Calculated properties

Q: What does transition-state theory on optB88-vdW//r²SCAN+rVV10 (no better than guessing on published processes) give for the initial uptake of triethylaluminium after the inhibitor (dimethylamino)trimethylsilane (100 Pa; a layer with a one-molecule gap in each cell wherever it stays, which leaves SiOCH with none) on bare Cu(111) versus methylated amorphous SiO₂ (SiOCH model) with 2.8 Si-CH₃ per nm² and 1.4 OH per nm² (precursor at 10 Pa) (remark: r2SCAN+rVV10 missed its lab check on sticking probabilities; first steps on ideal surfaces, not a film's selectivity; one patch of a glass that a learned potential made; the limits are for a further step that takes 1 s or no time; the slab may have a lower form; this approach missed its lab check on selectivity; uptake on Cu(111) may be too high)?
A: The lower bound on the base-10 logarithm of the uptake rate on Cu(111) relative to SiOCH at 150 °C is -1.9, the lower bound on the base-10 logarithm of the uptake rate on Cu(111) relative to SiOCH at 250 °C is -2.5, the lower bound on the base-10 logarithm of the uptake rate on Cu(111) relative to SiOCH at 350 °C is -2.9, the upper limit of log10(R_Cu(111)/R_SiOCH) for uptake at 150 °C is 0.0, the upper limit of log10(R_Cu(111)/R_SiOCH) for uptake at 250 °C is 0.0 and the upper limit of log10(R_Cu(111)/R_SiOCH) for uptake at 350 °C is 0.0.